Relaxed structures from a DFT study of AlCl3 adsorbed on Al-terminated γ-TiAl(110) precovered with 6.6 I per nm²

They can include metastable forms and reference structures, such as a clean host or a free molecule. Learned potentials proposed many of the starting structures, and made any amorphous part.

A slab (Al49Cl3I9Ti36), relaxed in rev-vdW-DF2 with the first 48 atoms held:
97
Lattice="12.1905 0 0 -4.0635 11.2331 0 0 0 27.5" pbc="T T F"
Al 0 1.404 6
Al 4.064 1.404 6
Al 8.127 1.404 6
Al 0 4.212 6
Al 4.064 4.212 6
Al 8.127 4.212 6
Al 0 7.021 6
Al 4.064 7.021 6
Al 8.127 7.021 6
Al 0 9.829 6
Al 4.064 9.829 6
Al 8.127 9.829 6
Ti 2.032 0 7.404
Ti 6.095 0 7.404
Ti 10.159 0 7.404
Ti 2.032 2.808 7.404
Ti 6.095 2.808 7.404
Ti 10.159 2.808 7.404
Ti -2.032 5.617 7.404
Ti 2.032 5.617 7.404
Ti 6.095 5.617 7.404
Ti -2.032 8.425 7.404
Ti 2.032 8.425 7.404
Ti 6.095 8.425 7.404
Al 0 1.404 8.808
Al 4.064 1.404 8.808
Al 8.127 1.404 8.808
Al 0 4.212 8.808
Al 4.064 4.212 8.808
Al 8.127 4.212 8.808
Al 0 7.021 8.808
Al 4.064 7.021 8.808
Al 8.127 7.021 8.808
Al 0 9.829 8.808
Al 4.064 9.829 8.808
Al 8.127 9.829 8.808
Ti 2.032 0 10.212
Ti 6.095 0 10.212
Ti 10.159 0 10.212
Ti 2.032 2.808 10.212
Ti 6.095 2.808 10.212
Ti 10.159 2.808 10.212
Ti -2.032 5.617 10.212
Ti 2.032 5.617 10.212
Ti 6.095 5.617 10.212
Ti -2.032 8.425 10.212
Ti 2.032 8.425 10.212
Ti 6.095 8.425 10.212
Al -0.006 1.444 11.57
Al 4.065 1.376 11.641
Al 8.139 1.359 11.59
Al 4.062 4.209 11.629
Al 8.121 4.184 11.566
Al -0.009 4.271 11.613
Al 8.121 7.023 11.58
Al 8.109 9.836 11.581
Al 4.07 7.019 11.703
Al -0.009 7.069 11.714
Al 4.087 9.786 11.665
Al 0.003 9.82 11.761
Ti 10.143 2.827 12.889
Ti 6.175 5.577 12.949
Ti 1.904 0.028 12.964
Ti 10.213 0.002 12.983
Ti 6.155 2.691 12.963
Ti 1.975 2.89 12.984
Ti 10.054 5.651 12.999
Ti 6.177 8.423 13.019
Ti 2.018 5.677 13.06
Ti -2.185 8.437 13.057
Ti 2.16 11.142 13.095
Ti 2.092 8.414 13.208
Al 3.912 1.239 14.347
Al 4.268 4.288 14.348
Al -0.078 1.417 14.361
Al 8.304 1.35 14.398
Al 8.159 4.215 14.366
Al -0.213 4.348 14.385
Al 8.055 6.995 14.501
Al 8.09 9.872 14.493
Al 4.889 9.833 14.889
Al 5.16 6.954 15.002
Al -1.209 7.014 15.104
Al -1.275 9.894 15.084
I 2.367 6.616 15.63
I 1.655 10.101 15.615
I 4.061 2.787 16.618
I 8.091 2.841 16.692
I 0.017 2.87 16.657
I 6.789 6.696 17.137
I -2.904 10.226 17.186
I 5.237 10.399 17.521
I -1.015 6.659 17.615
Cl 5.843 0.124 19.03
Cl 2.695 7.906 18.997
Al 3.29 9.904 19.41
Cl 4.46 10.22 21.131

A slab (Al49Cl3I9Ti36), relaxed in rev-vdW-DF2 with the first 48 atoms held:
97
Lattice="12.1905 0 0 -4.0635 11.2331 0 0 0 27.5" pbc="T T F"
Al 0 1.404 6
Al 4.064 1.404 6
Al 8.127 1.404 6
Al 0 4.212 6
Al 4.064 4.212 6
Al 8.127 4.212 6
Al 0 7.021 6
Al 4.064 7.021 6
Al 8.127 7.021 6
Al 0 9.829 6
Al 4.064 9.829 6
Al 8.127 9.829 6
Ti 2.032 0 7.404
Ti 6.095 0 7.404
Ti 10.159 0 7.404
Ti 2.032 2.808 7.404
Ti 6.095 2.808 7.404
Ti 10.159 2.808 7.404
Ti -2.032 5.617 7.404
Ti 2.032 5.617 7.404
Ti 6.095 5.617 7.404
Ti -2.032 8.425 7.404
Ti 2.032 8.425 7.404
Ti 6.095 8.425 7.404
Al 0 1.404 8.808
Al 4.064 1.404 8.808
Al 8.127 1.404 8.808
Al 0 4.212 8.808
Al 4.064 4.212 8.808
Al 8.127 4.212 8.808
Al 0 7.021 8.808
Al 4.064 7.021 8.808
Al 8.127 7.021 8.808
Al 0 9.829 8.808
Al 4.064 9.829 8.808
Al 8.127 9.829 8.808
Ti 2.032 0 10.212
Ti 6.095 0 10.212
Ti 10.159 0 10.212
Ti 2.032 2.808 10.212
Ti 6.095 2.808 10.212
Ti 10.159 2.808 10.212
Ti -2.032 5.617 10.212
Ti 2.032 5.617 10.212
Ti 6.095 5.617 10.212
Ti -2.032 8.425 10.212
Ti 2.032 8.425 10.212
Ti 6.095 8.425 10.212
Al -0.002 1.395 11.624
Al 8.117 1.427 11.605
Al 0.006 4.209 11.573
Al 4.059 4.197 11.58
Al 8.119 4.228 11.572
Al 0.017 7.026 11.601
Al 4.058 7.022 11.61
Al 8.124 7.043 11.634
Al 0.012 9.846 11.568
Al 4.056 9.814 11.618
Al 4.068 1.395 11.652
Al 8.107 9.807 11.713
Ti 10.135 0.077 12.952
Ti -1.952 8.416 13.049
Ti 6.183 0.015 13.102
Ti 2.007 2.724 13.119
Ti 6.12 2.762 13.132
Ti 10.131 2.84 13.07
Ti 2.011 5.644 13.085
Ti 6.034 5.643 13.116
Ti -1.959 5.684 13.085
Ti 2.017 8.432 13.064
Ti -2.082 11.224 13.086
Ti 6.079 8.34 13.17
Al 8.127 4.295 14.137
Al 0.025 9.873 14.141
Al 0.015 4.207 14.162
Al 4.026 4.179 14.153
Al 4.296 9.848 14.275
Al 3.938 7.019 14.406
Al 8.228 7.084 14.385
Al 4.037 1.333 14.573
Al -0.116 1.373 14.56
Al 8.266 1.368 14.601
Al 0.004 7.073 14.583
Al 7.104 10.081 14.986
I -2.41 9.75 15.576
Al 6.067 7.752 15.84
I 2.18 9.779 15.848
I 6.07 4.026 15.904
I 10.156 4.257 15.898
I 2.039 4.233 15.963
Cl 7.929 6.842 16.824
Cl 4.234 6.94 16.889
Cl 6.268 9.637 17.148
I 4.01 1.224 17.215
I 0.002 1.443 17.221
I 8.198 1.388 17.24
I -0.056 7.141 17.245

A slab (Al49Cl3I9Ti36), relaxed in rev-vdW-DF2 with the first 48 atoms held:
97
Lattice="12.1905 0 0 -4.0635 11.2331 0 0 0 27.5" pbc="T T F"
Al 0 1.404 6
Al 4.064 1.404 6
Al 8.127 1.404 6
Al 0 4.212 6
Al 4.064 4.212 6
Al 8.127 4.212 6
Al 0 7.021 6
Al 4.064 7.021 6
Al 8.127 7.021 6
Al 0 9.829 6
Al 4.064 9.829 6
Al 8.127 9.829 6
Ti 2.032 0 7.404
Ti 6.095 0 7.404
Ti 10.159 0 7.404
Ti 2.032 2.808 7.404
Ti 6.095 2.808 7.404
Ti 10.159 2.808 7.404
Ti -2.032 5.617 7.404
Ti 2.032 5.617 7.404
Ti 6.095 5.617 7.404
Ti -2.032 8.425 7.404
Ti 2.032 8.425 7.404
Ti 6.095 8.425 7.404
Al 0 1.404 8.808
Al 4.064 1.404 8.808
Al 8.127 1.404 8.808
Al 0 4.212 8.808
Al 4.064 4.212 8.808
Al 8.127 4.212 8.808
Al 0 7.021 8.808
Al 4.064 7.021 8.808
Al 8.127 7.021 8.808
Al 0 9.829 8.808
Al 4.064 9.829 8.808
Al 8.127 9.829 8.808
Ti 2.032 0 10.212
Ti 6.095 0 10.212
Ti 10.159 0 10.212
Ti 2.032 2.808 10.212
Ti 6.095 2.808 10.212
Ti 10.159 2.808 10.212
Ti -2.032 5.617 10.212
Ti 2.032 5.617 10.212
Ti 6.095 5.617 10.212
Ti -2.032 8.425 10.212
Ti 2.032 8.425 10.212
Ti 6.095 8.425 10.212
Al 4.039 1.367 11.6
Al 8.127 1.362 11.611
Al 0.037 1.451 11.57
Al 4.056 4.237 11.595
Al 8.135 4.181 11.576
Al 0.015 4.273 11.601
Al -0.017 7.04 11.627
Al 8.122 7.004 11.59
Al 8.143 9.833 11.567
Al 4.074 7.066 11.687
Al -0.023 9.773 11.706
Al 4.077 9.85 11.716
Ti 10.318 0.051 12.923
Ti 6.075 2.691 12.91
Ti 2.054 2.886 12.93
Ti 10.205 2.869 12.942
Ti 6.133 5.57 12.919
Ti 6.184 8.464 12.989
Ti -2.111 11.197 13.014
Ti 10.037 5.66 13.122
Ti -2.294 8.407 13.144
Ti 1.902 11.156 13.129
Ti 2.096 5.757 13.165
Ti 2.239 8.503 13.411
Al -0.031 7.178 14.213
Al 8.291 1.282 14.321
Al 8.002 4.144 14.34
Al 0.042 4.303 14.318
Al 3.961 1.375 14.377
Al 0.057 1.455 14.37
Al 4.238 4.25 14.354
Al 7.778 6.978 14.541
Al -0.292 9.829 14.539
Al 8.087 9.914 14.539
Al 5.018 7.02 14.896
Al 5.325 9.883 15.031
I 2.698 10.34 15.723
I 2.509 6.695 15.895
I -2.023 6.706 15.992
I 8.185 2.728 16.669
I 4.099 2.865 16.697
I 0.048 3.014 16.693
I 6.466 6.451 17.136
I 6.945 10.331 17.16
I -0.728 10.12 17.34
Cl 0.091 6.603 18.825
Cl 2.673 8.995 18.997
Al 0.578 8.648 19.237
Cl -0.296 9.461 20.973

A slab (Al49Cl3I9Ti36), relaxed in rev-vdW-DF2 with the first 48 atoms held:
97
Lattice="12.1905 0 0 -4.0635 11.2331 0 0 0 27.5" pbc="T T F"
Al 0 1.404 6
Al 4.064 1.404 6
Al 8.127 1.404 6
Al 0 4.212 6
Al 4.064 4.212 6
Al 8.127 4.212 6
Al 0 7.021 6
Al 4.064 7.021 6
Al 8.127 7.021 6
Al 0 9.829 6
Al 4.064 9.829 6
Al 8.127 9.829 6
Ti 2.032 0 7.404
Ti 6.095 0 7.404
Ti 10.159 0 7.404
Ti 2.032 2.808 7.404
Ti 6.095 2.808 7.404
Ti 10.159 2.808 7.404
Ti -2.032 5.617 7.404
Ti 2.032 5.617 7.404
Ti 6.095 5.617 7.404
Ti -2.032 8.425 7.404
Ti 2.032 8.425 7.404
Ti 6.095 8.425 7.404
Al 0 1.404 8.808
Al 4.064 1.404 8.808
Al 8.127 1.404 8.808
Al 0 4.212 8.808
Al 4.064 4.212 8.808
Al 8.127 4.212 8.808
Al 0 7.021 8.808
Al 4.064 7.021 8.808
Al 8.127 7.021 8.808
Al 0 9.829 8.808
Al 4.064 9.829 8.808
Al 8.127 9.829 8.808
Ti 2.032 0 10.212
Ti 6.095 0 10.212
Ti 10.159 0 10.212
Ti 2.032 2.808 10.212
Ti 6.095 2.808 10.212
Ti 10.159 2.808 10.212
Ti -2.032 5.617 10.212
Ti 2.032 5.617 10.212
Ti 6.095 5.617 10.212
Ti -2.032 8.425 10.212
Ti 2.032 8.425 10.212
Ti 6.095 8.425 10.212
Al 0.005 1.422 11.574
Al 4.056 1.396 11.577
Al 8.13 1.399 11.568
Al 4.058 4.197 11.607
Al 8.13 4.199 11.608
Al -0.002 7.007 11.574
Al 4.062 7.04 11.636
Al 8.13 7.035 11.635
Al -0.007 9.816 11.619
Al 4.065 9.823 11.621
Al 8.13 9.826 11.614
Al 0.002 4.228 11.658
Ti 6.091 5.534 12.952
Ti 10.192 -0.001 13.077
Ti 6.093 2.791 13.088
Ti 2.065 2.876 13.129
Ti 10.131 2.877 13.126
Ti 2.126 5.613 13.126
Ti 10.067 5.609 13.124
Ti -2.017 8.411 13.087
Ti 2.005 8.415 13.092
Ti 6.105 8.511 13.145
Ti -2.029 11.197 13.098
Ti 1.993 11.167 13.098
Al 0.017 1.44 14.139
Al 8.122 1.372 14.133
Al -0.001 6.964 14.137
Al 4.052 1.387 14.161
Al 4.367 6.989 14.324
Al 7.83 6.985 14.32
Al 4.022 9.82 14.418
Al 8.186 9.825 14.439
Al 4.192 4.236 14.629
Al 7.975 4.243 14.624
Al 0.017 4.268 14.579
Al -0.019 9.783 14.58
I -2.196 7.069 15.827
I 2.202 7.092 15.83
I 6.103 1.321 15.905
I 2.01 1.391 15.937
I 10.168 1.538 15.883
Al 6.1 8.736 15.91
Cl 4.284 9.919 16.785
Cl 7.921 9.909 16.796
I 4.086 4.151 17.246
I 8.082 4.172 17.247
I 0.012 4.332 17.227
I -0.022 9.748 17.256
Cl 6.084 7.166 17.366

A slab (Al48I9Ti36), relaxed in rev-vdW-DF2 with the first 48 atoms held:
93
Lattice="12.1905 0 0 -4.0635 11.2331 0 0 0 27.5" pbc="T T F"
Al 0 1.404 6
Al 4.064 1.404 6
Al 8.127 1.404 6
Al 0 4.212 6
Al 4.064 4.212 6
Al 8.127 4.212 6
Al 0 7.021 6
Al 4.064 7.021 6
Al 8.127 7.021 6
Al 0 9.829 6
Al 4.064 9.829 6
Al 8.127 9.829 6
Ti 2.032 0 7.404
Ti 6.095 0 7.404
Ti 10.159 0 7.404
Ti 2.032 2.808 7.404
Ti 6.095 2.808 7.404
Ti 10.159 2.808 7.404
Ti -2.032 5.617 7.404
Ti 2.032 5.617 7.404
Ti 6.095 5.617 7.404
Ti -2.032 8.425 7.404
Ti 2.032 8.425 7.404
Ti 6.095 8.425 7.404
Al 0 1.404 8.808
Al 4.064 1.404 8.808
Al 8.127 1.404 8.808
Al 0 4.212 8.808
Al 4.064 4.212 8.808
Al 8.127 4.212 8.808
Al 0 7.021 8.808
Al 4.064 7.021 8.808
Al 8.127 7.021 8.808
Al 0 9.829 8.808
Al 4.064 9.829 8.808
Al 8.127 9.829 8.808
Ti 2.032 0 10.212
Ti 6.095 0 10.212
Ti 10.159 0 10.212
Ti 2.032 2.808 10.212
Ti 6.095 2.808 10.212
Ti 10.159 2.808 10.212
Ti -2.032 5.617 10.212
Ti 2.032 5.617 10.212
Ti 6.095 5.617 10.212
Ti -2.032 8.425 10.212
Ti 2.032 8.425 10.212
Ti 6.095 8.425 10.212
Al 8.138 1.347 11.603
Al 0 1.44 11.566
Al 4.064 1.389 11.631
Al 4.063 4.228 11.63
Al 8.128 4.176 11.566
Al -0.01 4.269 11.604
Al 8.132 7.017 11.579
Al 8.121 9.832 11.579
Al 4.068 7.027 11.733
Al -0.013 7.065 11.694
Al -0.004 9.822 11.734
Al 4.077 9.784 11.693
Ti 10.159 2.808 12.889
Ti 1.929 0.041 12.952
Ti 6.154 2.699 12.972
Ti 1.974 2.916 12.972
Ti 6.198 5.575 12.952
Ti 10.077 5.632 12.991
Ti -2.153 8.431 13.04
Ti 6.214 8.418 13.039
Ti 6.175 11.217 12.99
Ti 1.98 5.695 13.085
Ti 2.086 11.154 13.085
Ti 2.031 8.425 13.215
Al 3.878 1.313 14.345
Al 4.248 4.302 14.345
Al 8.32 1.296 14.393
Al -0.056 1.419 14.358
Al 8.181 4.196 14.359
Al -0.195 4.321 14.393
Al 8.109 6.981 14.491
Al 8.142 9.868 14.489
Al 5.248 6.953 15.03
Al -1.187 9.896 15.031
Al -1.114 7.009 15.055
Al 5.173 9.839 15.053
I 2.443 6.684 15.654
I 1.618 10.166 15.652
I 0.012 2.842 16.678
I 4.066 2.808 16.66
I 8.122 2.774 16.681
I 6.921 6.638 17.141
I -2.861 10.209 17.142
I -0.931 6.682 17.592
I 4.989 10.164 17.589
